Simulation summary

* NbSi2 (P6222), H migration by the interstitial mechanism, no tunneling, in the fastest direction, along [001], under 1 bar of H2, as if the solution stayed dilute and no compound formed: r2SCAN + harmonic transition-state theory (remark: not checked against measurements) log10 P (permeability in atoms/m/s, T = 100 °C) 1.9, log10 P (permeability in atoms/m/s, T = 400 °C) 9.7, log10 P (permeability in atoms/m/s, T = 800 °C) 13.4
* MoN (Pnma), Cl migration by the interstitial mechanism, at rest Cl takes a site of N and pushes that atom out, in the fastest direction, along [010], under 1 bar of Cl2, as if the solution stayed dilute and no compound formed: RPBE + harmonic transition-state theory on rescaled r2SCAN geometries and vibrations (remark: not checked against measurements; the defect's cell may have distorted, which slightly raises its energy; the small cell strains the interstitial, raising its energy; the small cell strains the saddle, raising its energy; an unconverged hop may be higher; a lower path may have been missed) log10 P (permeability in atoms/m/s, T = 100 °C) -126.1, log10 P (permeability in atoms/m/s, T = 400 °C) -62.3, log10 P (permeability in atoms/m/s, T = 800 °C) -32.6
* TaC (Fm-3m), P migration by the interstitial mechanism, at rest P takes a site of C and pushes that atom out, under 1 bar each of PH3 and H2, as if the solution stayed dilute and no compound formed: r2SCAN+rVV10 + harmonic transition-state theory on rescaled r2SCAN geometries and vibrations (remark: not checked against measurements; the small cell strains the interstitial, raising its energy; the small cell strains the saddle, raising its energy; reaching this path from the most stable site may cost more) log10 P (permeability in atoms/m/s, T = 100 °C) -108.8, log10 P (permeability in atoms/m/s, T = 400 °C) -50.1, log10 P (permeability in atoms/m/s, T = 800 °C) -22.8
* Ti (P63/mmc, hexagonal), nitrogen interstitial migration, along the fastest axis, parallel to the (001) plane, NH3 and H2 partial pressures of 1 bar each, dilute-solution approximation, compound formation neglected: r2SCAN + harmonic transition-state theory (remark: this method missed its lab check on diffusivities; beyond the dilute limit, so only a formal value) log10 P (permeability in atoms/m/s, T = 100 °C) 39.0, log10 P (permeability in atoms/m/s, T = 400 °C) 32.5, log10 P (permeability in atoms/m/s, T = 800 °C) 29.7
* molybdenum silicide (Mo3Si) (Pm-3n, cubic), bromine interstitial migration, Br2 pressure of 1 bar, dilute limit assumed, compound phases excluded: RPBE + harmonic transition-state theory on rescaled r2SCAN geometries and vibrations (remark: not checked against measurements; the small cell strains the interstitial, raising its energy; the small cell strains the saddle, raising its energy) log10 P (permeability in atoms/m/s, T = 100 °C) -116.9, log10 P (permeability in atoms/m/s, T = 400 °C) -57.2, log10 P (permeability in atoms/m/s, T = 800 °C) -29.5
* Ni (Fm-3m, cubic), bromine interstitial migration, ferromagnetic, HBr and H2 partial pressures of 1 bar each, assuming a dilute solution and no compound formation: PBEsol + harmonic transition-state theory on rescaled RPBE geometries and vibrations (remark: not checked against measurements; the small cell strains the interstitial, raising its energy; the small cell strains the saddle, raising its energy) log10 P (permeability in atoms/m/s, T = 100 °C) -81.3, log10 P (permeability in atoms/m/s, T = 400 °C) -37.5, log10 P (permeability in atoms/m/s, T = 800 °C) -17.1
* molybdenum silicide (MoSi2) (I4/mmm, tetragonal), fluorine interstitial migration, along the fastest axis, parallel to the (001) plane, HF and H2 partial pressures of 1 bar each, dilute-solution approximation, compound formation neglected: RPBE + harmonic transition-state theory on rescaled r2SCAN geometries and vibrations (remark: not checked against measurements) log10 P (permeability in atoms/m/s, T = 100 °C) -60.7, log10 P (permeability in atoms/m/s, T = 400 °C) -25.7, log10 P (permeability in atoms/m/s, T = 800 °C) -9.3
* Pt (Fm-3m, cubic), phosphorus interstitial migration, P2 pressure of 1 bar, dilute limit assumed, compound phases excluded: PBEsol + harmonic transition-state theory on rescaled r2SCAN geometries and vibrations (remark: not checked against measurements; run without spin, though r2SCAN would give the crystal moments; the small cell strains the saddle, raising its energy) log10 P (permeability in atoms/m/s, T = 400 °C) 10.7, log10 P (permeability in atoms/m/s, T = 800 °C) 13.4
* tantalum nitride (TaN) (P-62m, hexagonal), oxygen interstitial migration, kick-out of N by O en route, fastest direction within the (001) plane, 1 bar O2, infinite dilution, compound formation suppressed: r2SCAN+rVV10 + harmonic transition-state theory on rescaled r2SCAN geometries and vibrations (remark: not checked against measurements; a lower path may have been missed; beyond the dilute limit, so only a formal value) log10 P (permeability in atoms/m/s, T = 100 °C) -16.4, log10 P (permeability in atoms/m/s, T = 400 °C) -0.8, log10 P (permeability in atoms/m/s, T = 800 °C) 6.5
* C2SiTi3 (P63/mmc, hexagonal), oxygen interstitial migration, O on the C site with that C atom displaced, fastest direction, in the (001) plane, 1 bar O2, dilute limit, no compound formation: r2SCAN+rVV10 + harmonic transition-state theory on rescaled r2SCAN geometries and vibrations (remark: not checked against measurements; the lowest interstitial has a host atom off its site, which may take a high barrier to reach; reaching this path from the most stable site may cost more; beyond the dilute limit, so only a formal value) log10 P (permeability in atoms/m/s, T = 100 °C) 39.1, log10 P (permeability in atoms/m/s, T = 400 °C) 29.6, log10 P (permeability in atoms/m/s, T = 800 °C) 25.3
* hafnium nitride (HfN) (Fm-3m, cubic), carbon interstitial migration, C on the N sublattice in equilibrium, displaced N ejected, ambient 1 bar CH4 plus 1 bar H2, dilute-limit, compound formation neglected: PBEsol + harmonic transition-state theory on rescaled r2SCAN geometries and vibrations (remark: not checked against measurements; reaching this path from the most stable site may cost more) log10 P (permeability in atoms/m/s, T = 100 °C) -75.7, log10 P (permeability in atoms/m/s, T = 400 °C) -29.5, log10 P (permeability in atoms/m/s, T = 800 °C) -7.9
* NbAl3 (I4/mmm), He migration by the interstitial mechanism, in the fastest direction, within the (001) plane, under 1 bar of He, as if the solution stayed dilute and no compound formed: PBEsol + harmonic transition-state theory on rescaled r2SCAN geometries and vibrations (remark: not checked against measurements; one hop wasn't confirmed by a DFT saddle, so a barrier may be higher) log10 P (permeability in atoms/m/s, T = 100 °C) -44.9, log10 P (permeability in atoms/m/s, T = 400 °C) -17.5, log10 P (permeability in atoms/m/s, T = 800 °C) -4.8
* titanium silicide (TiSi2) (Cmcm, orthorhombic), bromine interstitial migration, Br on the Si site with that atom kicked out in the ground state, along the fastest diffusion direction, [001], HBr and H2 at 1 bar each, assuming a dilute solution and no compound formation: PBEsol + harmonic transition-state theory on rescaled r2SCAN geometries and vibrations (remark: not checked against measurements; the lowest interstitial has a host atom off its site, which may take a high barrier to reach; the small cell strains the saddle, raising its energy; one hop wasn't confirmed by a DFT saddle, so a barrier may be higher; a lower path may have been missed; reaching this path from the most stable site may cost more) log10 P (permeability in atoms/m/s, T = 100 °C) -106.7, log10 P (permeability in atoms/m/s, T = 400 °C) -51.5, log10 P (permeability in atoms/m/s, T = 800 °C) -25.8
* AuAl2 intermetallic (Fm-3m, cubic), helium interstitial migration, mechanism: He kicks out Al en route, gas: 1 bar He, dilute limit, no compound formed: PBEsol + harmonic transition-state theory on rescaled r2SCAN geometries and vibrations (remark: not checked against measurements) log10 P (permeability in atoms/m/s, T = 100 °C) -28.2, log10 P (permeability in atoms/m/s, T = 400 °C) -8.1, log10 P (permeability in atoms/m/s, T = 800 °C) 1.2